DFT results

1. Ba8IrO2 (space group P-1), neutral C interstitial, 33-atom cell, from the pure elements: r2SCAN+SOC (remark: doubtful: it includes the strain energy of another functional's geometry) defect formation enthalpy ΔH_f 1.35 eV
2. BiK3As6Se12 (space group P-3), neutral H interstitial (H_i), 44-atom cell, from the pure elements: PBEsol defect formation enthalpy ΔH_f 1.11 eV